bond-breaking step N2O* → N2* + oxygen adatom on iridium (111) with a preadsorbed CO density of 7.8 nm⁻², A = 1.03 nm²
functional: harmonic transition-state theory on RPBE//rev-vdW-DF2
log10 of the reverse rate constant in s⁻¹ at 300 °C, per site at unit coverages: -5.6
log10 γ (reaction probability per gas-phase collision with the surface, no blocking by the layer, 300 °C): -13.8